First-principles data

At the r²SCAN level, BiMg2VO6 (space group Cmcm) shows an average QTAIM charge of Bi of 1.89 e, an average QTAIM charge of Mg of 1.76 e, an average QTAIM charge of V of 2.27 e and an average QTAIM charge of O of -1.28 e.
According to r²SCAN, Ga2PdPtSr (space group No. 129) has an average QTAIM charge of Sr of 1.42 e, an average QTAIM charge of Pd of -1.05 e, an average QTAIM charge of Pt of -1.00 e and an average QTAIM charge of Ga of 0.31 e.
According to r2SCAN+rVV10, BaBiCsI6 (space group No. 149) has an average QTAIM charge of Cs of 0.84 e, an average QTAIM charge of Ba of 1.51 e, an average QTAIM charge of Bi of 1.24 e and an average QTAIM charge of I of -0.60 e.
According to r²SCAN, Fe3GaGe2Zr3 (space group No. 189) has an average QTAIM charge of Zr of 1.47 e, an average QTAIM charge of Fe of -0.18 e, an average QTAIM charge of Ga of -0.80 e and an average QTAIM charge of Ge of -1.52 e.
According to r²SCAN, Hf4CuGaC2 (space group P-6m2) has an average QTAIM charge of Hf of 1.69 e, an average QTAIM charge of Cu of -1.23 e, an average QTAIM charge of Ga of -1.10 e and an average QTAIM charge of C of -2.21 e.
According to r²SCAN, Ir3Mg2Nb (space group No. 65) has an average QTAIM charge of Mg of 1.62 e, an average QTAIM charge of Nb of 1.60 e and an average QTAIM charge of Ir of -1.61 e.
At the r2SCAN+rVV10 level, Ta2IrTe6 (space group C2/m) shows an average QTAIM charge of Ir of -0.37 e, an average QTAIM charge of Ta of 1.16 e and an average QTAIM charge of Te of -0.32 e.
According to r²SCAN, SrPb2PtO6 (space group P21/c) has an average QTAIM charge of Sr of 1.63 e, an average QTAIM charge of Pb of 1.55 e, an average QTAIM charge of Pt of 1.74 e and an average QTAIM charge of O of -1.08 e.
According to r²SCAN, B8Ba4O19Te (space group No. 9) has an average QTAIM charge of Ba of 1.66 e, an average QTAIM charge of B of 2.43 e, an average QTAIM charge of Te of 3.44 e and an average QTAIM charge of O of -1.55 e.
At the r²SCAN level, AuP8Pd3 (space group No. 148) shows an average QTAIM charge of Pd of 0.03 e, an average QTAIM charge of Au of -0.11 e and an average QTAIM charge of P of 0.00 e.
At the r2SCAN+rVV10 level, C24H27N3O8SZn (space group No. 1) shows an average QTAIM charge of N of -1.38 e, an average QTAIM charge of H of 0.17 e, an average QTAIM charge of Zn of 1.37 e, an average QTAIM charge of C of 0.22 e, an average QTAIM charge of O of -1.31 e and an average QTAIM charge of S of 3.22 e.
At the r²SCAN level, AmOPZn (space group No. 166) shows an average QTAIM charge of Am of 1.87 e, an average QTAIM charge of Zn of 0.64 e, an average QTAIM charge of P of -1.19 e and an average QTAIM charge of O of -1.32 e.
According to r²SCAN, Rh6Zn5Ge (space group Cmmm) has an average QTAIM charge of Rh of -0.48 e, an average QTAIM charge of Zn of 0.48 e and an average QTAIM charge of Ge of 0.49 e.
According to r²SCAN, Mg6Ni2Rh (space group No. 71) has an average QTAIM charge of Mg of 1.44 e, an average QTAIM charge of Ni of -2.45 e and an average QTAIM charge of Rh of -3.75 e.
At the r²SCAN level, CrV7 (space group No. 139) shows an average QTAIM charge of V of 0.10 e and an average QTAIM charge of Cr of -0.69 e.
At the r²SCAN level, NiY5Zn4 (space group No. 123) shows an average QTAIM charge of Y of 1.48 e, an average QTAIM charge of Ni of -1.67 e and an average QTAIM charge of Zn of -1.43 e.
According to r²SCAN, Na3S6UY2 (space group No. 12) has an average QTAIM charge of Na of 0.87 e, an average QTAIM charge of Y of 2.02 e, an average QTAIM charge of U of 1.94 e and an average QTAIM charge of S of -1.43 e.
At the r²SCAN level, In2Y13 (space group No. 2) shows an average QTAIM charge of Y of 0.37 e and an average QTAIM charge of In of -2.37 e.
At the r²SCAN level, Na2O7P2Yb (space group No. 2) shows an average QTAIM charge of Na of 0.90 e, an average QTAIM charge of Yb of 1.71 e, an average QTAIM charge of P of 3.85 e and an average QTAIM charge of O of -1.60 e.
According to r²SCAN, BiO8Sc2Te (space group No. 65) has an average QTAIM charge of Bi of 2.25 e, an average QTAIM charge of Sc of 2.15 e, an average QTAIM charge of Te of 3.46 e and an average QTAIM charge of O of -1.25 e.
At the r²SCAN level, Ba2In2Pd (space group No. 12) shows an average QTAIM charge of Ba of 1.15 e, an average QTAIM charge of Pd of -1.10 e and an average QTAIM charge of In of -0.60 e.
At the r²SCAN level, GaPd4Sc2Sn (space group No. 166) shows an average QTAIM charge of Sc of 1.63 e, an average QTAIM charge of Pd of -0.91 e, an average QTAIM charge of Ga of 0.24 e and an average QTAIM charge of Sn of 0.13 e.
At the r²SCAN level, HfK3S6Y2 (space group No. 12) shows an average QTAIM charge of K of 0.80 e, an average QTAIM charge of Y of 1.96 e, an average QTAIM charge of Hf of 2.17 e and an average QTAIM charge of S of -1.41 e.
According to r²SCAN, Ba2PtZn (space group No. 38) has an average QTAIM charge of Ba of 1.09 e, an average QTAIM charge of Pt of -1.63 e and an average QTAIM charge of Zn of -0.56 e.